tungsten cluster (2 atoms) on SiO$_{2}$ (α-cristobalite, (101) surface, 4.9 Si-CH$_{3}$ per nm²) (lowest-energy non-flat-lying structure) was studied in r²SCAN+rVV10, where its shortest W-W distance within the cluster equals 2.11 Å, its shortest distance to a surface O atom equals 2.51 Å, its net Bader charge on the cluster equals 0.09 e, its net Hirshfeld spin moment on the cluster equals 0.3 μB and its adhesion energy against the free cluster frozen in this shape (positive if bound) equals 0.70 eV.
Within r²SCAN+rVV10, a 6-atom W cluster on bare TiN(100) (lowest flat-lying form) is found to have a shortest W-W distance within the cluster of 2.41 Å, a shortest distance to a surface N atom of 1.98 Å, a net Bader charge on the cluster of 0.47 e, a net Hirshfeld spin moment on the cluster of 2.6 μB and an adhesion energy against the free cluster frozen in this shape (positive if bound) of 16.35 eV.
2-atom W cluster on CH$_{3}$-covered Si(111) with full coverage of one CH$_{3}$ on each top-layer Si atom (lowest-energy 2D structure, lying flat) was studied in r²SCAN+rVV10, where its shortest W-W distance within the cluster equals 2.11 Å, its shortest distance to a surface H atom equals 2.42 Å, its net Bader charge on the cluster equals 0.07 e, its net Hirshfeld spin moment on the cluster equals 0.1 μB and its adhesion energy against the free cluster frozen in this shape (positive if bound) equals 0.50 eV.